First-principles data

## Cd3SeTe2 (P3m1)
PBE results
formation energy: -0.50 eV/atom

## NiAgCu2(100) (I-4m2), 3.7 Å slab
PBEsol results
surface energy: 1.62 J/m2

## lanthanum oxide iodide (LaOI) (P4/nmm), atomically thin sheet, thickness of 2 layers
PBE+D3(BJ) results
cleavage energy: 0.33 J/m2

## Ti2BC (P21/m), (100) surface, 8.7 Å film
r2SCAN results
density of states within about 0.2 eV of the Fermi level: 0.332 states/eV per atom

## ZrTaC2 (R-3m), neutral Zr vacancy, supercell size: 28 atoms
PBEsol results
mean outward shift of the defect site's first shell of neighbours: 0.054 Å
largest shift of a host atom: 0.077 Å

## MoTaS4 (P-6m2), neutral Ta on the Mo site, vs. pure elements, 24 atoms/cell
optB88-vdW results
remark: doubtful: it includes the strain energy of another functional's geometry
formation energy: -0.54 eV

## ZnI2O6 (P3), atomically thin sheet, thickness of 2 layers
PBE+D3(BJ) results
height between the outermost atoms: 8.114 Å

## TaW (Cmme), (110) surface, 6.6 Å film
r2SCAN results
density of states within about 0.2 eV of the Fermi level: 1.106 states/eV per atom

## ordered In0.5Ga0.5N(010) (R-3m), 9.5 Å slab
MACE-MPA-0 (machine-learned potential) results
surface energy: 1.08 J/m2

## PdPtSn8 (C222)
PBE results
formation energy: -0.26 eV/atom

## α-cadmium(II) sulfate (Pmn21), H incorporated on the O sublattice (site 3 of 3), substitution level 1/16
r2SCAN results
calculated widest gap near the Fermi level: 2.982 eV
calculated gap between filled and empty levels: 0.000 eV

## WC-type niobium mononitride(11-20) (P-6m2), 10.3 Å slab
PET-OMAD-S (machine-learned potential) results
surface energy: 2.81 J/m2

## SnGe4C (P3m1), (11-20) surface, 5.9 Å film
PBE results
surface energy: 0.23 J/m2

## Pt2S2SeTe (P3m1)
rev-vdW-DF2 results
lattice constant a: 3.772 Å
lattice constant c: 9.745 Å

## M'-yttrium orthotantalate(010) (P2/c), 10.8 Å slab
SevenNet-0+D3(BJ) (machine-learned potential) results
surface energy: 0.95 J/m2

## TlGaSeTe (P63mc), atomically thin sheet, 1 monolayer
PBE+D3+SOC results
remark: doubtful
electron affinity: 4.51 eV

## CsRbPb2Sn2O7 (P3)
PBE results
remark: doubtful: it includes the strain energy of another functional's geometry
formation energy: -1.29 eV/atom

## cubic SrF2 (Fm-3m), (111) surface, 10.0 Å film
PBE results
electron affinity: 1.26 eV

## CsCl-type potassium iodide
PBE+SOC results
remark: doubtful: it includes the strain energy of another functional's geometry
formation energy: -1.70 eV/atom
experiment: KI (Fm-3m): formation enthalpy -1.6979 eV/atom (298 K)

## rock-salt lithium chloride(001), 12.7 Å slab
PBEsol results
ionization energy: 7.04 eV

## WMo (Cmmm), (010) surface, 13.5 Å film
PBE results
remark: doubtful
density of states within about 0.2 eV of the Fermi level: 0.711 states/eV per atom

## Ca4P2O (I4/mmm), (100) surface, 9.0 Å film
PBE+D3(BJ) results
ionization energy: 2.94 eV

## ordered Hf0.5Ti0.5O2(001) (P2/c), 10.3 Å slab
PBE results
surface energy: 1.04 J/m2

## Na8TeSeO10 (P1)
PBEsol results
remark: doubtful: it includes the strain energy of another functional's geometry
energy of mixing from Na4TeO5 and Na4SeO5 in the P-1 structure: 0.852 meV/atom

## CrB-type scandium monosilicide
PBEsol results
density of states within about 0.2 eV of the Fermi level: 0.520 states/eV per atom
mean Fermi velocity: 4.305 10⁵ m/s

## ordered TiSi0.875Ge0.125 (C2/m), neutral Ti vacancy (site 1 of 3), supercell size: 32 atoms
PBEsol results
mean outward shift of the defect site's first shell of neighbours: -0.054 Å
largest shift of a host atom: 0.170 Å

## rutile hafnium dioxide(001), 4.8 Å slab
PBEsol results
remark: doubtful: it includes the strain energy of another functional's geometry
surface energy: 2.60 J/m2

## AlGa2N3 (Cmc21)
WC results
formation energy: -1.04 eV/atom

## magnesium silicon nitride (MgSiN2) (P3m1)
PBE+D3 results
volume: 11.0 Å³/atom

## zinc-blende GaP (F-43m), (110) surface, 15.4 Å film
PBE+D3(BJ) results
surface energy: 1.02 J/m2
experiment: surface energy 0.94 J/m² ((110) face, fracture energy, fracture experiments)

## AuSbTe2(11-20) (R3m), 8.3 Å slab
SCAN results
density of states within about 0.2 eV of the Fermi level: 0.547 states/eV per atom

## thallous oxide (Tl2O), neutral O vacancy in a sheet, supercell size: 36 atoms
HSE06 results
electron affinity: 3.66 eV